DFT results

Formula & Symmetry & System & Method & Result & observed \\
\hline
1T-LiTiS2 & P-3m1 & - & PBEsol & in-plane ρ_0 × λ (⊥ c) 10.43 10⁻¹⁶ Ω m²; ρλ figure of merit for c-axis transport 50.05 10⁻¹⁶ Ω m² & - \\
zinc blende ZnTe & - & - & PBEsol & bulk modulus K 51 GPa & bulk modulus 51 GPa (zincblende) \\
TaHfC2 & P4/mmm, No. 123 & same cell size and shape as TaNbC2 & LDA & elastic-constant Debye temperature T_D 624.9 K & - \\
TaNbSi & P3m1 & - & MACE-MPA-0 (machine-learned potential) & atomic volume 17.2 Å³/atom & - \\